orthorhombic BaSr2PbCl8 (Pmmm); r²SCAN+rVV10; mean Bader basin volume (Ba): 25.7 Å³; mean Bader basin volume (Sr): 18.8 Å³; mean Bader basin volume (Pb): 23.6 Å³; mean Bader basin volume (Cl): 31.4 Å³
monoclinic C12H19NO2 (Cc); r²SCAN+rVV10; field gradient Vzz (N): -7.45 ×10²¹ V/m²; field gradient's asymmetry (N): 0.08; quadrupole coupling size (N): 3.68 MHz; highest NQR line (N): 2.84 MHz
monoclinic Y2Ru2In3 (C2/m); r2SCAN; mean interband ε2 from 800 to 2500 nm: 35
CeCu4Al (Cmmm); r2SCAN; field gradient Vzz (Al): -0.42 ×10²¹ V/m²; field gradient's asymmetry (Al): 0.80; quadrupole coupling size (Al): 1.49 MHz; highest NQR line (Al): 0.407 MHz